Simulation summary

Q: What does TASK give for near-interface Fe_In after H addition in a stack of amorphous Al2O3 on (001)-oriented bixbyite In2O3 (3.7 Å into the bixbyite In2O3 from interface 1) (remark: one site in one model; shallow levels aren't counted)?
A: The most stable charge state from the valence-band maximum to the conduction-band minimum of bixbyite In2O3 is 1 e.